Simulation summary

formula; space group; system; functional; remark; result
a-Si3N4 (NH2 areal density = 4.3 nm⁻², NH areal density = 4.3 nm⁻²); -; etch step (*N)3Si(NH2) + HF(g) → (*N)2SiF(NH2) + *NH (HF breaking the Si-N back bond, with a neighbouring group of the surface as the proton's relay), at the Si that starts bonded to N at 1.73, N at 1.73, N at 1.79 and N at 1.79 Å, whose 1.79 Å bond breaks, 1.16 nm² cell; transition-state theory on HSE06-D3(BJ)//r2SCAN+rVV10; "r2SCAN+rVV10 missed its lab check on barriers; a higher saddle may lie on the way; its edge-sharing tetrahedra may be unusually reactive; one patch of a glass that a learned potential made; one site of one small amorphous model; the surface is metastable, as it has a lower form"; "log10(r/s⁻¹) for barrier crossing per vacant site from the gas at 1 Torr and 250 °C -4.6; log10(r/s⁻¹) for barrier crossing per vacant site from the gas at 1 Torr and 600 °C -2.2; log10 of the rate constant in s⁻¹ for reaction from the adsorbed state at 25 °C -14.5; log10 of the rate constant in s⁻¹ for reaction from the adsorbed state at 250 °C -3.3; log10 of the rate constant in s⁻¹ for reaction from the adsorbed state at 600 °C 2.6"
gas-phase dissociation SiHMeCl2⁻ → SiHCl2⁻ + CH3; -; -; ωB97M-V//ωB97X-D3(BJ); "not checked against measurements; the ion is at best metastable"; D(0 K) 1.59 eV
free pair of neutral argon and bromine atoms; -; lowest electronic state found, relative to the separate atoms; scalar-relativistic LDA; not checked against measurements; "V(r = 1.8 Å) 5.686 eV; V(r = 2 Å) 2.472 eV; V(r = 2.2 Å) 0.907 eV; V(r = 2.4 Å) 0.200 eV; V(r = 2.6 Å) -0.078 eV; V(r = 2.8 Å) -0.159 eV"
sinoite (Si2N2O); -; complex formed by C replacing N and a H interstitial defect, charge -1, spin 1/2, about C1 symmetry, nucleus: Si with 1 O at 1.64 Å, 3 N at 1.74 to 1.84 Å and 1 H at 1.80 Å, 1.8 Å from the atom with the most spin; r2SCAN on HSE06 geometries; "this charge is never the stable one; the isotropic part lacks core polarization"; "²⁹Si Fermi contact term -72.9 MHz; silicon-29 dipolar hyperfine coupling constant (A∥ − A_iso)/2 -13.1 MHz"
Lu2Ni12As7; P-6; -; r²SCAN; -; "lattice parameter along the a axis 9.275 angstrom; c 3.761 angstrom"
(101) face of low cristobalite (SiO2) carrying 4.9 NH2 per nm²; -; reaction N-H* + AlMe2(OiPr) → N-AlMe(OiPr)* + CH4 (first ligand exchange), 1.63 nm² cell; ωB97M-V//r2SCAN+rVV10 with a CCSD(T) cluster correction; "not checked against measurements; the surface is metastable, as it has a lower form"; "precursor-state adsorption energy before reaction (negative = bound) -1.64 eV; reaction energy ΔE, separated reactants → separated products -2.29 eV; energy of reaction from isolated reactants to adsorbed products, before any product desorbs -2.44 eV; energy of desorption of the gaseous product 0.16 eV"
Si (Fd-3m) with As on 0.463% of the Si sites (2.3×10²⁰ cm⁻³); -; periodic array of neutral dopants, at the undoped r2SCAN lattice, no spin-orbit coupling; r²SCAN; not checked against measurements; "E_F − E_C (rigid-band approximation, undoped host at the same electron concentration) 0.120 eV; density of states at the Fermi energy for a rigid-band model of the pristine host with equal electron density 3.1e+21 per eV per cm³"
Ba-Nb co-doped m-HfO2 (P21/c), 3.12 cat% Ba and 6.25 cat% Nb; -; stress-free, one quasi-random Hf29Nb2BaO64 cell; r²SCAN; -; "direction-averaged clamped-strain static permittivity 19.7; minimum principal static dielectric constant (clamped, constant strain) 15.7; middle eigenvalue of the static dielectric tensor at fixed strain 20.9; maximum principal static dielectric constant, strain-clamped 22.5"